Calculated properties

[r2SCAN] LaRhSn2 (Cmcm, orthorhombic): DOS within ~0.2 eV of E_F = 0.447 states/eV per atom
[rev-vdW-DF2] YPdAuIn(110) slab (F-43m, cubic), film thickness 9.6 Å: DOS within ~0.2 eV of E_F = 0.623 states/eV per atom
[r2SCAN+D3(BJ)] CuGeP2 (I-42d), (110) surface, 3.7 Å film: DOS within ~0.2 eV of E_F = 0.609 states/eV per atom
[PBEsol] Pd3As2 (Ibam): DOS within ~0.2 eV of E_F = 0.384 states/eV per atom, Voigt–Reuss–Hill shear modulus = 44.93 GPa, aggregate Young's modulus Y (VRH) = 122.5 GPa, ν_H = 0.363, longitudinal wave velocity of the polycrystalline aggregate = 4.670 km/s, polycrystalline shear wave velocity = 2.165 km/s
[PBEsol] NbWO4(110) slab (I41md, tetragonal), film thickness 7.3 Å: DOS within ~0.2 eV of E_F = 0.239 states/eV per atom
[PBEsol] Ca3Pd2Ga3Ge (P-62m), (10-10) surface, 6.3 Å film: DOS within ~0.2 eV of E_F = 0.353 states/eV per atom
[PBEsol] Y2C(001) slab (Fd-3m, cubic), film thickness 10.2 Å: DOS within ~0.2 eV of E_F = 0.881 states/eV per atom
[r2SCAN+D3(BJ)-ATM] Sr2Ir (Fm-3m), (110) surface, 12.6 Å film: DOS within ~0.2 eV of E_F = 0.901 states/eV per atom
[PBEsol] Rh2Pt(0001) slab (P-3m1, trigonal), film thickness 13.2 Å: DOS within ~0.2 eV of E_F = 1.719 states/eV per atom
[r2SCAN] Zr3Se2 (I4/mmm, tetragonal): DOS within ~0.2 eV of E_F = 0.304 states/eV per atom
[HSE06] AuCu3(110) slab (Pmmm, orthorhombic), film thickness 4.3 Å (remark: doubtful): DOS within ~0.2 eV of E_F = 0.308 states/eV per atom
[HSE06] CaSn2 (R-3m), (11-20) surface, 11.1 Å film: DOS within ~0.2 eV of E_F = 0.524 states/eV per atom
[HSE06] GaAlAsSb (Cm, monoclinic): DOS within ~0.2 eV of E_F = 0.309 states/eV per atom, average band velocity magnitude at E_F = 10.73 10⁵ m/s
[r2SCAN+D3(BJ)] V3C (Pmmn), (100) surface, 6.2 Å film: DOS within ~0.2 eV of E_F = 0.674 states/eV per atom, spin polarization around the Fermi energy = -23.69 %, largest on-site spin moment = 1.330 Bohr magnetons
[LDA] UCuSb2(100) slab (P4/nmm, tetragonal), film thickness 4.3 Å: DOS within ~0.2 eV of E_F = 2.747 states/eV per atom, spin polarization around the Fermi energy = 73.93 %, largest on-site spin moment = 1.794 Bohr magnetons
[HSE12s] Zr2ZnAl(010) slab (Amm2, orthorhombic), film thickness 6.7 Å: DOS within ~0.2 eV of E_F = 0.695 states/eV per atom
[HSE06] Sr2Ag(001) slab (C2/m, monoclinic), film thickness 7.5 Å: DOS within ~0.2 eV of E_F = 0.767 states/eV per atom
[r2SCAN+SOC] Mg3Sc3Pd2Au (P-62m): DOS within ~0.2 eV of E_F = 0.816 states/eV per atom
[HISS] V3Mo2(11-20) slab (R-3m, rhombohedral), film thickness 6.3 Å: DOS within ~0.2 eV of E_F = 0.866 states/eV per atom
[r2SCAN+SOC] Ge2SnTe4(110) slab (C2/m, monoclinic), film thickness 3.9 Å (remark: doubtful): DOS within ~0.2 eV of E_F = 0.483 states/eV per atom
[r2SCAN] FePt2Zn (P4/mmm), (110) surface, 9.8 Å film: DOS within ~0.2 eV of E_F = 0.523 states/eV per atom, spin polarization around the Fermi energy = -48.97 %, largest on-site spin moment = 3.451 Bohr magnetons
[r2SCAN] ZrCoC(10-10) slab (P-62m, hexagonal), film thickness 20.6 Å: DOS within ~0.2 eV of E_F = 0.259 states/eV per atom, spin polarization around the Fermi energy = -17.32 %, largest on-site spin moment = 1.589 Bohr magnetons
[r2SCAN] ZrTiAg, (101)-oriented film, roughly 10 angstroms thick: DOS within ~0.2 eV of E_F = 1.173 states/eV per atom
[LDA] ZrMnGe, (001) film, about 14 Å thick (on the ordered crystal's own axes), with Ta for the outermost Zr: DOS within ~0.2 eV of E_F = 0.714 states/eV per atom, spin polarization around the Fermi energy = 18.39 %, largest on-site spin moment = 0.212 Bohr magnetons